DFT (r2SCAN) gives the (001) face of intermetallic Nb$_8$Pd (space group Fmmm) (20.6 Å slab) a density of states within about 0.2 eV of the Fermi level of 1.014 states/eV per atom.
DFT (r2SCAN) predicts that Nb incorporated on the Si sublattice (Nb$_\text{Si}$) in α-C$_2$SiTi$_3$ (substitution level 1/8) has a density of states within about 0.4 eV of the Fermi level of 0.346 states/eV per atom.
DFT (PBEsol) predicts that intermetallic HfZrIr$_3$W (space group R3m) has a bulk modulus of 263 GPa.
r2SCAN+D3(BJ) gives Te substituting for Se (site 1 of 3) in TaSn2S3Se3 (space group P3m1) (1 in 12) a density of states within about 0.4 eV of the Fermi level of 0.254 states/eV per atom.
hybrid DFT (HSE06) predicts that the (100) face of intermetallic Pt$_2$AuAg$_8$ (space group C2/m) (14.0 Å slab) (remark: doubtful: it includes the strain energy of another functional's geometry) has a surface energy of 1.42 J/m².
hybrid DFT (HSE06) gives the (11$\bar{2}$0) face of AgAuAl$_2$O$_4$ (silver gold aluminum oxide) (space group P$\bar{6}$m2) (4.3 Å slab) a surface energy of 1.28 J/m².
DFT (r2SCAN) gives Se substituting for Cl in La5Sn3Cl (space group P63/mcm) (1 in 4) a lattice constant a of 9.665 Å, a lattice constant c of 7.006 Å, a mean distance from the doped site to its 8 nearest neighbours of 3.165 Å and a change in volume per atom of 0.746 %.
DFT (r2SCAN) gives a neutral He interstitial in LaBSiO5 (space group P31) (24-atom cell) (remark: doubtful: the cells may differ in a second way, such as a distortion that only some of them made, so their differences needn't come from the stated change) a largest shift of a host atom of 0.396 Å.
DFT (PBEsol) predicts that P$_2$SSc$_4$Se (space group C2/c) has a density of states within about 0.4 eV of the Fermi level of 0.359 states/eV per atom and an energy of mixing from Sc2PSe and Sc2PS in the Pmmn structure of 2.799 meV/atom.
DFT (r2SCAN) gives the (100) face of AgCuAl$_2$Se$_4$ (silver copper aluminum selenide) (space group I$\bar{4}$2m) (5.6 Å slab) a calculated band gap of 1.07 eV.
r2SCAN+rVV10 gives the (010) face of ordered CdS$_{0.75}$Te$_{0.25}$ (space group Cm) (6.4 Å slab) a surface energy of 0.46 J/m².
PBEsol+DMFT predicts that intermetallic Mn$_6$FePt (space group P4/mmm) has a largest lasting moment of a d shell in the paramagnet of 1.959 μB and a largest instantaneous moment of a d shell of 2.720 μB.